| crystal | space group | system | theory | remark | result |
|---|---|---|---|---|---|
| sapphire (aluminium oxide) | - | carbon on the oxygen site (C_O), M_tot = 1 μ_B at q = +1, M_tot = 2 μ_B at q = 0 | DD-r²SCAN | one charge is never the lowest (negative U); a lower electronic state was found; such values missed their lab check | vertical emission energy if radiative (electron capture at charge +1) 1.05 eV; vertical photoionization energy (electron release from charge 0) 8.33 eV; vertical emission energy if radiative (hole capture at charge 0) 1.81 eV; vertical photoionization energy (hole release from charge +1) 9.10 eV |
| bare β-Ga2O3(010) | - | surface Ga atom (bonded to 3 O, and to Cl of the adsorbate; 0.1 Å below the adsorbate-free surface's top heavy atom; one of 4 alike) beside reacted SiCl4 (split into Cl2Si (on O) and 2 × Cl (on Ga)), coverage 0.73 per nm² | r²SCAN+rVV10 | the surface is metastable, as it has a lower form; other products may be lower | shortest bond length Ga-O 1.76 Å; longest bond length Ga-O 1.88 Å; bond length Ga-Cl (to the adsorbate) 2.40 Å |
| 6-fold site of α-AlF3(01-12) | - | reaction Al* + F* + HCOOH(g) → Al(HCOO)* + HF(g) at a top Al atom (originally bonded to 6 F), cell area 1.92 nm² | ωB97M-V//r²SCAN+rVV10 | not checked against measurements | reaction energy of the ligand's uptake -1.13 eV |
| Si₂Ge≡Si• defect at a HfO2/SiO2 dielectric on Si0.75Ge0.25(001) pseudomorphic to Si | - | 0.4 Å into the Si0.75Ge0.25 from interface 1, the upper (001) face of Si0.75Ge0.25 against SiO2, total charge 0, reaction: Si-H + H2O → Si-OH + H2 | r²SCAN | one path at one site in one model; not checked against measurements | energy of the initial state relative to the neutral passivated site alone and H2O in the gas -1.64 eV |
| amorphous In-Ga-Zn oxide (In:Ga:Zn = 3:2:1) | - | Ga atom (neighbours O at 1.83, 1.85, 1.85 and 1.88 Å; nearest metal In at 3.28 Å), defect-free, quenched sample 5 | r²SCAN ΔSCF | not checked against measurements; a learned potential made the glass | core-level Ga 2p binding-energy shift (relative to its element's mean in the defect-free film) 0.02 eV |
| conversion of surface-bound CH3OH to surface-bound CH3O and one H adatom on Rh(111) with acac preadsorbed at an areal density of 1.9 nm⁻² | - | 1.57 nm² cell, acac: acetylacetonate | optB88-vdW//rev-vdW-DF2 | the same calculation in rev-vdW-DF2 missed its lab check on clean surfaces' barriers; the barrier may be too high, as the path starts above the reactants' lowest state; any barrier to entering the layer is left out | energy of the transition state relative to the gas-phase reactant 0.11 eV |
| amorphous In-Zn oxide (In:Zn = 5:1) | - | O atom (of a hydroxyl; neighbours In at 2.18 Å (which has 6 O), In at 2.19 Å (5 O), In at 2.32 Å (6 O); H at 0.983 Å; 0.98 Å from the defect) at interstitial H (charge +1; as a hydroxyl; nearest metals Zn at 2.3 Å, In at 2.4 Å, In at 2.4 Å, In at 2.6 Å and In at 3.7 Å), 1 eV broadening, energy scale calibrated to ZnO's measured peak | r²SCAN with a full core hole | not checked against measurements; a learned potential made the glass | peak cross-section of the O K-edge absorption (1st of 2 peaks) 1.11 Mb; peak cross-section of the O K-edge absorption (2nd of 2 peaks) 1.04 Mb |
| diamond cubic Si | Fd-3m | N on Si's site next to Sn on Si's site, net spin 1 μB at charge 0 and 0 μB at charge -1 | r²SCAN | such energies were too low in their lab check | vertical photoionization energy (electron release from charge -1) 0.28 eV; vertical emission energy if radiative (hole capture at charge -1) 0.49 eV |